Formula, Functional, Al-P distance (new bond in the first product) [Å], Al-P Mayer bond order (new bond in the first product), Hirshfeld charge on the Al in the first product [e], H-O distance (new bond in the second product) [Å], H-O Mayer bond order (new bond in the second product)
the gas-phase protolysis Al(CH3CH(CH3)O)(CH3)2 + PH3 → Al(CH3)2(PH2) + CH3CH(CH3)OH, ωB97X-D3(BJ), 2.32, 1.06, 0.52, 0.96, 0.98